Computed values

Cu2MnGeTe2S2 [C2]
functional: r2SCAN
effective mass of electrons at an angle of 10° to the crystallographic a axis: 0.26 m0
effective electron mass in the b direction: 0.30 m0
electron m* at 10° relative to the a–b plane normal: 0.52 m0

Ba4Sb2O [P2_1/m]
functional: r²SCAN+rVV10
electron m* at 7° relative to the a–b plane normal: 0.31 m0
effective electron mass in the b direction: 0.72 m0
effective mass of electrons at an angle of 7° to the crystallographic a axis: 1.1 m0